First-principles data

When ZrNbMo2Si4 (No. 47) is calculated with PET-OMat-S (machine-learned potential), the formation energy from the elements is -0.22 eV/atom.